Computed values

V4CrAl3 [Pmmn] by DFT (r2SCAN) => formation enthalpy -0.2 eV/atom
LaMoO4Cl [#12] by DFT (r2SCAN) => formation enthalpy -2.8 eV/atom
TlNiNpS3 [#11] by DFT (r2SCAN) => formation enthalpy -1.2 eV/atom
LaCo3Ge2 [P63/mmc] by DFT (r2SCAN) => formation enthalpy -0.4 eV/atom
C20H16Cl2O4S2 [#2] by r2SCAN+rVV10 => formation enthalpy -0.2 eV/atom
Ba3IrO6 [#12] by DFT (r2SCAN) => formation enthalpy -2.2 eV/atom
BaSiAs3 [#1] by r2SCAN+rVV10 => formation enthalpy -0.6 eV/atom
YNiSi2 [#166] by DFT (r2SCAN) => formation enthalpy -0.8 eV/atom
Ta3Nb2B6 [#65] by DFT (r2SCAN) => formation enthalpy -0.8 eV/atom
PbGe4O9 [#5] by DFT (r2SCAN) => formation enthalpy -1.7 eV/atom
SrAu6Al3 [#1] by DFT (r2SCAN) => formation enthalpy -0.5 eV/atom
GdSiI [#164] by r2SCAN+rVV10 => formation enthalpy -1.2 eV/atom
LaYPdPt [Amm2] by DFT (r2SCAN) => formation enthalpy -1.1 eV/atom
Cs2(OH)I [#11] by r2SCAN+rVV10 => formation enthalpy -1.6 eV/atom
Pd2SnS3 [#164] by DFT (r2SCAN) => formation enthalpy -0.4 eV/atom
YFe2CP [#63] by DFT (r2SCAN) => formation enthalpy -0.6 eV/atom
CeCuSe2 [#14] by DFT (r2SCAN) => formation enthalpy -1.5 eV/atom
Heusler Ru2TiGa [Fm-3m] by DFT (r2SCAN) => formation enthalpy -0.7 eV/atom
Ag3Mg(AsO4)2 [#1] by DFT (r2SCAN) => formation enthalpy -1.1 eV/atom
CaCdSnO4 [Imma] by DFT (r2SCAN) => formation enthalpy -2.1 eV/atom
La2IrO5 [#87] by DFT (r2SCAN) => formation enthalpy -2.7 eV/atom
K3MgNp2O9 [#164] by DFT (r2SCAN) => formation enthalpy -2.7 eV/atom
Ac5Np2O12 [#1] by r2SCAN+U => formation enthalpy -3.6 eV/atom
RbIrO3 [#63] by DFT (r2SCAN) => formation enthalpy -1.2 eV/atom
Cs2YPaS4 [#10] by r2SCAN+rVV10 => formation enthalpy -1.9 eV/atom
ZnTiSn(PO4)3 [#161] by r2SCAN+U => formation enthalpy -2.4 eV/atom
Zn3FeCr8S16 [#160] by DFT (r2SCAN) => formation enthalpy -1.0 eV/atom
Ti2Ta3Nb [#11] by DFT (r2SCAN) => formation enthalpy 0.1 eV/atom
CrTiSe3 [P21/m] by DFT (r2SCAN) => formation enthalpy -1.1 eV/atom
ScHf2N2 [Immm] by DFT (r2SCAN) => formation enthalpy -1.6 eV/atom
Sr2Ni2Zn15 [#166] by DFT (r2SCAN) => formation enthalpy -0.2 eV/atom
Mg2MoPt9 [#123] by DFT (r2SCAN) => formation enthalpy -0.5 eV/atom